Computed values

EAM (force field) run on Ti3MoAl2 in P-3m1 finished: shear modulus (Hill average) = 30.74 GPa, Young's modulus (Hill average) = 83.92 GPa, elastic constant C11 = 165.7 GPa, elastic constant C12 = 79.55 GPa, elastic constant C13 = 64.60 GPa, elastic constant C33 = 184.4 GPa
PBEsol run on Cs2CrF5 in P4/mmm finished: shear modulus (Hill average) = 14.94 GPa, Young's modulus (Hill average) = 37.68 GPa, highest zone-centre vibration of the computed cell = 560.5 cm⁻¹, largest spin moment on one atom = 2.467 μB, Poisson's ratio (Hill average) = 0.261, longitudinal speed of sound in a polycrystal = 3.365 km/s